{"formula": "Cl grain boundary diffusion along the Σ9 (221)[1-10] symmetric tilt boundary in fcc Cu", "xc": "RPBE", "remark": "the same calculation in r2SCAN missed its lab check", "ΔE_seg (reference: most stable solute site in bulk Cu, negative = segregation favored) [eV]": -0.69}
{"formula": "S diffusion along the coincidence interface of Cu(001) with TiN(001)", "case": "near-coincidence 13:9 cell, rotated through 33.7°, TiN layer under 1.5% and 1.5% in-plane strain", "xc": "r2SCAN", "remark": "this method missed its lab check; an idealized interface", "ΔE_seg (reference: most stable solute site in bulk Cu, negative = segregation favored) [eV]": -1.50}